Computed values

Task: estimate the DFT-r2SCAN result for Y3Rh2Sn (space group P4/mmm).
Answer: calculated bandgap 0.00 eV

Task: estimate the PET-OMAD-S (machine-learned potential) result for a Ge(Au) center in face-centered cubic gold (1-in-27 replacement).
Answer: substitutional energy 0.23 eV

Q: What does BEEF-vdW give for USi (space group Pnma)?
A: The net spin moment is 0.89 Bohr magnetons per atom.

Q: What does BEEF-vdW give for the (100) facet of Ga4InAsSb4 (space group Imm2, #44) (4.3-Å-thick slab) (remark: doubtful: it includes the strain energy of another functional's geometry)?
A: The γ_surf is 0.38 J/m².